Computed values

The (110) surface of BaSr3S4 (P4/mmm) (9.1 Å film) was studied in DFT (PBEsol), where its surface energy equals 0.40 J/m^2. The (11-20) surface plane of Ta4C2SbAs (P-6m2) (5.0 Å slab) was studied in DFT (r2SCAN), where its surface energy equals 2.08 J/m^2. The (110) surface plane of TaNb2W3 (P4/mmm) (4.5 Å slab) was studied in r2SCAN+SOC, where its surface energy equals 2.98 J/m^2. The (001) surface plane of MoSi2 (Pnma) (16.7 Å slab) was studied in DFT (LDA) (remark: doubtful: it includes the strain energy of another functional's geometry), where its surface energy equals 3.02 J/m^2.